Simulation summary

Task: estimate the HSE06 result for Sn2Co (#140).
Answer: mean density of states in a window of roughly ±0.4 eV centred on EF 0.330 states/eV per atom

Task: estimate the rVV10 result for GaInSTe (#160) (remark: without LO-TO splitting).
Answer: highest Γ-point phonon frequency 251 1/cm

Task: estimate the PET-OMAD-S+D3(BJ) (machine-learned potential) result for ZrSe5 (Cmcm).
Answer: lowest zone-centre optic mode frequency (negative when imaginary) 28.17 1/cm

Q: What does r²SCAN give for the (010) surface of Sc3In2Te6 (C2/m) (12.3 Å film)?
A: The mean density of states in a window of roughly ±0.2 eV centred on EF is 0.403 states/eV per atom.

Q: What does HISS give for NiPtTi2Ge2 (#6)?
A: The computed widest band gap in the vicinity of the Fermi level is 0.745 eV and the computed highest occupied to lowest unoccupied eigenvalue gap is 0.745 eV.

Task: estimate the WC result for Ru6NbTa2Ti3 (#99).
Answer: mean density of states in a window of roughly ±0.4 eV centred on EF 1.073 states/eV per atom

Q: What does PBEsol give for the (100) surface plane of TiSiC2 (#115) (t_film = 14.3 Å)?
A: The ionization energy is 4.4 eV.

Task: estimate the SCAN+rVV10 result for the Rh_Li defect (site 2 of 2) in hexagonal LiO (1 in every 16 substituted) (remark: doubtful: it includes the strain energy of another functional's geometry).
Answer: energy of substitution 2.5 eV

Q: What does PBEsol give for Al2GaIn2Sb5 (#119) (remark: without LO-TO splitting)?
A: The highest Γ-point phonon frequency is 318 1/cm.

Q: What does r²SCAN give for Al4NiCo2Rh (#166)?
A: The ΔEf is -0.7 eV/atom.

Task: estimate the r²SCAN result for SnPb2MgSe4 (#65).
Answer: unit-cell edge length a 8.507 Å, unit cell dimension b 11.98 Å, lattice parameter c 4.239 Å, crystal density 6.712 g/cm3, mean nearest-neighbour distance 2.933 Å and average distance from Pb to its 6 nearest neighbors 3.004 Å

Q: What does TASK give for the (100) surface of CaNi3Sb2 (C2/m) (7.1 Å film)?
A: The mean density of states in a window of roughly ±0.2 eV centred on EF is 0.776 states/eV per atom.

Task: estimate the sX-LDA result for RhSbS (#198).
Answer: computed bandgap 1.2 eV

Task: estimate the WC result for a (001) slab of Co4Fe3 (~10 Å thick ({100} of the parent cubic lattice), outermost Co replaced by Pd).
Answer: total magnetic moment per atom 1.8 μB/atom

Task: estimate the r²SCAN+rVV10 result for the Sc_Co defect in C15 Co2Ti (1 in every 16 substituted).
Answer: mean density of states in a window of roughly ±0.4 eV centred on EF 1.333 states/eV per atom

Task: estimate the r²SCAN result for the C_N defect (site 2 of 2) in Ti3Hf2N4 (#164) (1 in every 16 substituted).
Answer: mean density of states in a window of roughly ±0.4 eV centred on EF 0.430 states/eV per atom